{"formula": "Nb₂AsP", "sg": "Pc", "case": "-1% uniaxial deformation along [100]", "xc": "r²SCAN", "volume [Å³ per atom]": 16.7}
{"formula": "Sn₄PbGe₃", "sg": "Pm", "xc": "PBE", "volume [Å³ per atom]": 33.0}
{"formula": "Zr₂SiGe", "sg": "Pmn2₁", "xc": "PET-MAD-S 1.6 (machine-learned potential)", "volume [Å³ per atom]": 18.2}
{"formula": "VNbO₄", "sg": "Cmmm", "xc": "PET-OMat-S (machine-learned potential)", "volume [Å³ per atom]": 11.6}
{"formula": "LuScO₃ (lutetium scandium oxide)", "sg": "R3m", "case": "+3% uniaxial deformation along [0001]", "xc": "PBEsol", "volume [Å³ per atom]": 13.0}
{"formula": "B2 CaPd", "xc": "PBEsol", "volume [Å³ per atom]": 21.0}
{"formula": "Hf₂NbN₃", "sg": "I4/mmm", "case": "-1.2% uniaxial deformation along [001]", "xc": "MACE-MPA-0 (machine-learned potential)", "volume [Å³ per atom]": 11.4}
{"formula": "AlInB₂Sb₄", "sg": "P4̄m2", "case": "biaxially strained by -2% in the (110) plane", "xc": "PET-OMat-S (machine-learned potential)", "volume [Å³ per atom]": 24.8}